DFT results

compound & case & method & remark & result \\
\hline
Mg on Ga's site with added H near the interface of amorphous Al2O3 on amorphous InGaZnO4 & 2.3 Å into the amorphous InGaZnO4 from interface 1 & HISS & one site in one model; includes a wider rearrangement of the stack; not checked against measurements & passivation reaction energy referenced to H$_2$ molecules, with the Fermi level at mid-gap of amorphous InGaZnO$_4$ (negative = exothermic) -2.26 eV \\
Al on Ga's site with added H near the interface of amorphous SiO2 on amorphous InGaZnO4 & 6.4 Å into the amorphous InGaZnO4 from interface 1 & HSE06 & one site in one model; not checked against measurements & passivation reaction energy referenced to H$_2$ molecules, with the Fermi level at mid-gap of amorphous InGaZnO$_4$ (negative = exothermic) -1.96 eV \\
a Si dangling bond (backed by three Si) with added H near the interface of SiO2 on Si(001) (model 3) & 0.9 Å into the Si from interface 2 & r2SCAN & one site in one model; a lower structure may be missing; the same calculation in HSE06 missed its lab check & E(products) − E(reactants) for passivation by atom exchange with molecular H$_2$, with ε$_F$ at silicon midgap -1.05 eV \\
O vacancy with 2 added H atoms near the amorphous HfO$_2$/amorphous InGa$_3$Zn$_2$O$_8$ interface & 1.4 Å from interface 1 on the amorphous InGa$_3$Zn$_2$O$_8$ side & HSE06 & one site in one model; includes a wider rearrangement of the stack; a lower structure may be missing; the passivant doesn't stay bonded at the defect; not checked against measurements & passivation reaction energy referenced to H$_2$ molecules, with the Fermi level at mid-gap of amorphous InGa$_3$Zn$_2$O$_8$ (negative = exothermic) -4.89 eV \\
W_Ga-H complex near the a-HfO$_2$/a-InGaZnO$_4$ interface & 2.8 Å from interface 1 on the amorphous InGaZnO$_4$ side & HSE06 & one site in one model; includes a wider rearrangement of the stack; an unsure charge correction; not checked against measurements & passivation reaction energy referenced to H$_2$ molecules, with the Fermi level at mid-gap of amorphous InGaZnO$_4$ (negative = exothermic) -2.64 eV \\
vacant Ga site holding 2 added H near the interface between amorphous Al$_2$O$_3$ and the amorphous InGa$_3$Zn$_2$O$_8$ beneath it & 2.2 Å from interface 1 on the amorphous InGa$_3$Zn$_2$O$_8$ side & r2SCAN & one site in one model; the defect moves or rebonds away from this site; not checked against measurements & passivation reaction energy referenced to H$_2$ molecules, with the Fermi level at mid-gap of amorphous InGa$_3$Zn$_2$O$_8$ (negative = exothermic) -4.09 eV \\
vacant Zn site holding 2 added H near the interface between amorphous Al$_2$O$_3$ and the amorphous InGaZn$_4$O$_7$ beneath it & 2.4 Å from interface 1 on the amorphous InGaZn$_4$O$_7$ side & r2SCAN & one site in one model; includes a wider rearrangement of the stack; not checked against measurements & passivation reaction energy referenced to H$_2$ molecules, with the Fermi level at mid-gap of amorphous InGaZn$_4$O$_7$ (negative = exothermic) -4.01 eV \\